Simulation summary

At the r2SCAN meta-GGA level, Sc2Pt5Al [Pbam] shows a density of states at the Fermi level with spin-orbit coupling of 0.58 per eV per atom and an atomization energy per atom with SOC of 5.84 eV atom⁻¹.
At the r2SCAN meta-GGA level, the Ca-Y-Pt compound Ca₂YPt₃ [Cmmm] shows a density of states at the Fermi level with spin-orbit coupling of 0.37 per eV per atom and an atomization energy per atom with SOC of 4.97 eV atom⁻¹.
According to r2SCAN meta-GGA, CrV2Te4 [Cm] has a density of states at the Fermi level with spin-orbit coupling of 0.34 per eV per atom.
According to r2SCAN meta-GGA, the Y-Ir-Sn compound YIrSn [P6̄2m] has a density of states at the Fermi level with spin-orbit coupling of 0.64 per eV per atom.
At the r2SCAN meta-GGA level, tin molybdenum oxide (SnMoO₄) [Cmmm] shows a density of states at the Fermi level with spin-orbit coupling of 0.24 per eV per atom.
At the r2SCAN meta-GGA level, AuNbS3 [Cmcm] shows a density of states at the Fermi level with spin-orbit coupling of 0.02 per eV per atom.
At the r2SCAN meta-GGA level, WNi8 [I4/mmm] shows a density of states at the Fermi level with spin-orbit coupling of 1.00 per eV per atom and an atomization energy per atom with SOC of 4.92 eV atom⁻¹.
At the r2SCAN+rVV10 level, NaPu3Cl8 [R-3m] shows a density of states at the Fermi level with spin-orbit coupling of 0.93 per eV per atom.
According to r2SCAN meta-GGA, Ac2PaN4 [Pbam] has a density of states at the Fermi level with spin-orbit coupling of 0.69 per eV per atom.
According to r2SCAN meta-GGA, Ca4Pd4Sn3 [C2/c] has a density of states at the Fermi level with spin-orbit coupling of 0.37 per eV per atom.
According to r2SCAN+rVV10, Ba3SnAs3 [Pnma] has a density of states at the Fermi level with spin-orbit coupling of 0.07 per eV per atom.
At the r2SCAN+rVV10 level, SnRbGeTe₃ [Cmcm] shows a density of states at the Fermi level with spin-orbit coupling of 0.18 per eV per atom.
According to r2SCAN meta-GGA, platinum tin antimonide (Pt₂SnSb) [Pmma] has a density of states at the Fermi level with spin-orbit coupling of 0.42 per eV per atom.
At the r2SCAN meta-GGA level, thorium iron silicide (ThFe₂Si₂) [I4/mmm] shows a density of states at the Fermi level with spin-orbit coupling of 0.48 per eV per atom.
According to r2SCAN meta-GGA, SrRh₆SiBi₃ [P6̄m2] has a density of states at the Fermi level with spin-orbit coupling of 0.37 per eV per atom.
At the r2SCAN meta-GGA level, the Y-Pt-Zn compound Y₂PtZn₅ [Cmcm] shows a density of states at the Fermi level with spin-orbit coupling of 0.41 per eV per atom and an atomization energy per atom with SOC of 3.16 eV atom⁻¹.
At the r2SCAN meta-GGA level, the Am-Pd-Au compound Am₄Pd₃Au [Pmm2] shows a density of states at the Fermi level with spin-orbit coupling of 1.22 per eV per atom.
According to r2SCAN meta-GGA, the Ni-Pd-Pt compound Ni₆PdPt₅ [Immm] has a density of states at the Fermi level with spin-orbit coupling of 1.09 per eV per atom.
According to r2SCAN meta-GGA, hafnium niobium indium carbide (Hf₂Nb₄In₃C₃) [C2/c] has a density of states at the Fermi level with spin-orbit coupling of 0.32 per eV per atom.
According to r2SCAN meta-GGA, sodium americium oxide (Na₅Am₃O₈) [R3̄m] has a density of states at the Fermi level with spin-orbit coupling of 0.43 per eV per atom.
According to r2SCAN meta-GGA, the Cu-Au-In compound Cu₄AuIn [F4̄3m] has a density of states at the Fermi level with spin-orbit coupling of 0.33 per eV per atom.
At the r2SCAN meta-GGA level, Hf2Mn3Ni [R-3m] shows a density of states at the Fermi level with spin-orbit coupling of 0.65 per eV per atom and an atomization energy per atom with SOC of 4.64 eV atom⁻¹.
At the r2SCAN meta-GGA level, InAg₂SbSe₄ [I4̄m2] shows a density of states at the Fermi level with spin-orbit coupling of 0.23 per eV per atom.
According to r2SCAN meta-GGA, lanthanum palladium tin phosphide (La₂Pd₂SnP) [P6̄m2] has a density of states at the Fermi level with spin-orbit coupling of 0.41 per eV per atom.
At the r2SCAN meta-GGA level, Sr2AuZn4Ga3 [P-4m2] shows a density of states at the Fermi level with spin-orbit coupling of 0.47 per eV per atom.
According to r2SCAN meta-GGA, B19 PtTi [Pmma] has a density of states at the Fermi level with spin-orbit coupling of 0.71 per eV per atom and an atomization energy per atom with SOC of 5.89 eV atom⁻¹.
At the r2SCAN meta-GGA level, the Sc-Ni-Pt-Sn compound Sc₃NiPt₂Sn₃ [P6̄2m] shows a density of states at the Fermi level with spin-orbit coupling of 0.23 per eV per atom.
At the r2SCAN+rVV10 level, anti-Th3P4-type Nd₄Sb₃ shows a density of states at the Fermi level with spin-orbit coupling of 1.00 per eV per atom.
According to r2SCAN meta-GGA, cesium gold iodide (Cs₈Au₅I) [I4̄] has a density of states at the Fermi level with spin-orbit coupling of 0.84 per eV per atom.
At the r2SCAN+rVV10 level, the La-Pd-Bi compound LaPd₄Bi₄ [I4/m] shows a density of states at the Fermi level with spin-orbit coupling of 0.50 per eV per atom.
At the r2SCAN meta-GGA level, Ta4Nb2Fe7 [R-3m] shows a density of states at the Fermi level with spin-orbit coupling of 0.79 per eV per atom and an atomization energy per atom with SOC of 5.84 eV atom⁻¹.
At the r2SCAN meta-GGA level, strontium scandium rhodium antimonide (Sr₂ScRh₄Sb₃) [P4̄m2] shows a density of states at the Fermi level with spin-orbit coupling of 0.47 per eV per atom.